Simulation summary

Crystal; Symmetry; Case; Functional; Remark; Result
Au6InSb; P-6m2; -; HSE; -; DOS within ~0.4 eV of EF 0.273 states/eV per atom
WMo2Co2; I4mm; (110) surface, 10.9 Å film; PBEsol+DMFT; -; "largest lasting magnetic moment of any d shell in the paramagnetic regime 0.704 μB; largest instantaneous d-shell magnetic moment 1.837 μB; quasiparticle mass enhancement 1.703"
PdSn; -; (110)-cut slab, thickness ~10 Å, Pb replacing the outermost Sn atoms; GGA-PBEsol; -; "mean distance to the closest neighbouring atom 2.635 Å; height difference Δz between the highest and lowest atoms 9.424 Å; distance from a substituted site to the nearest host atom in the film 2.760 Å"
Ti₃VC₂; #194; -; HSE; doubtful: the cell's symmetry or starting geometry may have kept it from a lower structure; DOS within ~0.4 eV of EF 0.491 states/eV per atom
Sr₂Zn₄GeSi₃; #115; In-for-Si substitution (4-fold site), 1/12 substitution; r²SCAN; -; substitutional energy -0.17 eV
Ga₅PAs₂Sb₂(010); #8; 4.1 Å thick film; PBEsol+D3(BJ); doubtful: it includes the strain energy of another functional's geometry; surface energy per unit area 0.79 J m⁻²
CaCu₄Zn₄; -; (101)-cut slab, roughly 11 angstroms thick, using the ordered phase's crystallographic axes; r²SCAN; -; work function 4.21 eV
Sc₂InN₃; #123; neutral missing In atom, simulation box of 48 atoms; HSE; -; calculated HOMO-LUMO gap 0.000 eV
Ca2NbPt3Ge4; P-4m2; neutral H interstitial, 30-atom cell, from the pure elements; r²SCAN; -; ΔEf 0.25 eV
InAl₃N₄; #6; neutral missing N atom (site 4 of 8), simulation box of 32 atoms; GGA-PBEsol; doubtful; "total spin moment per cell 0.406 μB; highest spin moment of any atom 0.018 μB"
SrTl2O2; R-3m; sheet, 2 layers; vdW-DF-cx; -; calculated lowest direct band-gap energy E_dir 2.065 eV
TaMoSSe₃; #156; -; LAK; -; DOS within ~0.4 eV of EF 0.327 states/eV per atom
Hf₅IrGa₂; #69; -; SOGGA; -; DOS within ~0.4 eV of EF 1.015 states/eV per atom
KInSe; #63; -; GGA-PBEsol; without LO-TO splitting; highest phonon wavenumber at q = 0 (without LO–TO splitting) 187 1/cm
CaTiN₂(100); #59; 3.6 Å thick film; GGA-PBEsol; -; surface energy per unit area 1.16 J m⁻²
RbK₃Na₂As₂; #156; -; PET-OMat-S (machine-learned potential); -; B0 14 GPa
WC-type NbN; P-6m2; -; vdW-DF-cx; -; DOS within ~0.4 eV of EF 0.156 states/eV per atom
SrSiVBiO₈; #143; -; r²SCAN; -; volume 13.3 Å^3/atom
TaW4Mo; P-3m1; neutral Ta-on-W antisite (next to 3 Mo and 5 W), 36-atom cell; r²SCAN; -; DOS within ~0.4 eV of EF 0.404 states/eV per atom
GaSnTe; R-3m; sheet, 1 layer; vdW-DF3-opt1; -; cleaving energy 0.27 J m⁻²
GeS₂; #122; Ru-for-Ge substitution, 1/10 substitution; HSE; -; "cell parameter a 5.717 Å; c-axis length 9.075 Å; mean dopant–neighbour distance over the 4 closest atoms 2.203 Å; per-atom volume change ΔV/V0 0.181 %"
Ca₃Ag₂Zn; #123; Sc-for-Ca substitution (next to 4 Ag and 4 Zn), 1/12 substitution; GGA-PBEsol; -; DOS within ~0.4 eV of EF 0.673 states/eV per atom
Sr₃V₂O₅H₂; #71; -; LDA; not the ground state; "DOS within ~0.4 eV of EF 0.416 states/eV per atom; near-EF spin polarization 54.02 %; highest spin moment of any atom 1.493 μB"
RhPt₂Al₃; -; (110)-cut slab, film thickness ~8 Å; HSE; -; calculated energy gap 0.00 eV